Simulation summary

| crystal | system | method | remark | result |
|---|---|---|---|---|
| amorphous InGaZnO₄ with a low mass density of 5.24 g cm⁻³ | In atom (with a share of the trapped electrons; neighbours O at 2.10, 2.20 and 2.29 Å; nearest metal In at 2.74 Å; 4.5 Å from the defect) at interstitial H (charge -1; as a hydroxyl; nearest metals Zn at 2.6 Å, In at 2.7 Å, In at 2.7 Å, Ga at 3.0 Å and Ga at 3.3 Å) | LAK on r²SCAN geometries | such values missed their lab check, which had only other elements; a learned potential made the glass; metals trap two of the electrons, and in HSE06 such forms are almost never as stable as charge +1; includes a lasting rearrangement of the glass | ¹¹⁵In NMR quadrupolar coupling parameter C_Q -432 MHz; quadrupolar asymmetry 0.23 |
| amorphous In2O3 | In atom (bonded to 5 O at 2.07 to 2.38 Å), defect-free, quenched sample 4 | HSE06 on r²SCAN geometries | such values missed their lab check, which had only other elements; a learned potential made the glass | ¹¹⁵In NMR quadrupolar coupling parameter C_Q 283 MHz |